DFT results

the reaction CoCl* → Co* + Cl* on Si-terminated CoSi2(111) precovered with 16.1 Si per nm², 1.12 nm² cell by rev-vdW-DF2 => TS Co···Cl distance (bond cleavage) 2.90 Å, ν_imag of the transition state (magnitude, slab frozen) 27 1/cm, Bader charge on the adsorbate in the transition state (net) -0.92 e, ZPE correction to the forward barrier -0.01 eV